At the PBE level, a (11-20) film of InBP2 (about 7 Å thick (on the ordered crystal's own axes)) shows a calculated Eg of 0.60 eV.
At the PBE0@PBE level, tetragonal HfSiO4 (space group I41md) shows a calculated Eg of 6.02 eV. When HfSiO4 (amorphous) is measured, the band gap is 6.0 eV.
At the PBE level, a sheet of chromium platinum selenide CrPt3Se8 (remark: not the ground state) shows a calculated Eg of 0.00 eV.
At the HSE06@PBE level, monoclinic ordered In0.25Al0.75As (space group Cm) shows a calculated Eg of 1.96 eV.